Computed values

DFT (r2SCAN) predicts that bismuth-site aluminum (site 1 of 2) in rhombohedral barium bismuthate (1 in 8) has a substitutional energy of -3.49 eV.
DFT (r2SCAN) gives a neutral Ba vacancy (4-fold site) in Ba3CuIn [C2/m] (30-atom cell, from the pure elements) (remark: doubtful: a reported test of magnetic order or of stability may not show what is said of it) a formation energy of 1.16 eV.
DFT (r2SCAN) predicts that the (1 0 0) face of BrClCuO2Sr2 [I4mm] (5.9 Å film) has a mean nearest-neighbour distance of 2.449 Å, a film thickness (nucleus to nucleus) of 4.139 Å and a smallest interatomic separation of 1.874 Å.
PET-OMat-S+D3(BJ) (machine-learned potential) gives the (11-20) surface of Al2AsSb [P3m1] (10.4 Å film) an E_surf of 0.70 J m-2.
DFT (r2SCAN) gives titanium-site scandium in Mn4MoTi [F-43m] (1 in 4) a substitutional energy of 0.71 eV.
DFT-PBEsol predicts that the (0 1 0) face of MoTi4 [P2_1/m] (8.7 Å film) has a calculated E_g of 0.00 eV.
DFT (r2SCAN) gives Mo8NbTa2 [C2/m] a smallest interatomic separation of 2.730 Å.
r2SCAN+rVV10 predicts that C15 ZrCr2 [Fd-3m] (remark: doubtful: the average over energy may be far from the value at the Fermi level itself, and can even change the other way) has a DOS within ~0.4 eV of E_F of 0.804 states/eV per atom.
DFT-PBEsol gives CuCd2GaTe2S2 [C2] an atomic volume of 25.5 Å³ per atom.
DFT-PBEsol gives BaCrO7P2 [P-1] a largest on-site spin moment of 3.204 Bohr magnetons.
DFT-PBEsol gives a neutral aluminum-on-antimony antisite in AlAs3In3Sb [Pmm2] (32-atom cell) (remark: doubtful: the moment doesn't fit the electron count, so bands are partly filled on this k-mesh) a total magnetization of the cell of 0.889 Bohr magnetons and a largest on-site spin moment of 0.131 Bohr magnetons.
MS1 gives TaW3S4Se4 [Pmm2] a DOS within ~0.4 eV of E_F of 0.280 states/eV per atom.
DFT (r2SCAN) gives Y8C2Se3S [C2/m] an atomic volume of 24.4 Å³ per atom.
r2SCAN+D3(BJ) predicts that the (11-20) face of HgMgS2 [R-3m] (7.9 Å film) has a CBM depth below vacuum of 3.80 eV.
r2SCAN+rVV10 predicts that the (1 0 0) face of orthorhombic yttrium nickelate perovskite (5.5 Å film) has a total magnetic moment per atom of 0.20 μB per atom.
PET-OMat-S (machine-learned potential) predicts that Ni8W [I4/mmm] (remark: without LO-TO splitting) has a highest-frequency Γ mode without LO–TO splitting of 287 cm-1.
DFT-PBEsol gives the (1 0 0) face of Ba8La [I4/mmm] (19.0 Å film) a DOS within ~0.2 eV of E_F of 1.919 states/eV per atom.
SOGGA predicts that a neutral aluminum-on-yttrium antisite in AlNi4Y [Cmmm] (36-atom cell) has a DOS within ~0.4 eV of E_F of 0.727 states/eV per atom.
N12-SX gives the (1 0 0) face of Br4CaK2 [C2/m] (18.3 Å film) a calculated minimum direct energy gap of 5.277 eV.
r2SCAN+rVV10 predicts that a neutral Se vacancy (site 2 of 3) in Ta2PdSe6 [C2/m] (27-atom cell) has a mean outward displacement of first-shell atoms from the defect site of -0.017 Å and a largest host-atom relaxation distance of 0.334 Å.
DFT (r2SCAN) predicts that Pd6ZnBi [P4/mmm] has a cell parameter a of 4.011 Å and a length of lattice vector c of 7.885 Å.
r2SCAN+rVV10 gives germanium-site arsenic (site 2 of 4) in Ge3Nb3Sc2 [Amm2] (1 in 12) (remark: doubtful: it includes the strain energy of another functional's geometry) a substitutional energy of -0.50 eV.
DFT (r2SCAN) gives the (100) surface of Ta3Pd [Cmmm] (10.3 Å film) a DOS within ~0.2 eV of E_F of 0.951 states/eV per atom.
DFT (r2SCAN) predicts that indium-site silicon (site 3 of 3) in Ga3In3P2Sb4 [Cm] (1 in 9) has a DOS within ~0.4 eV of E_F of 0.119 states/eV per atom.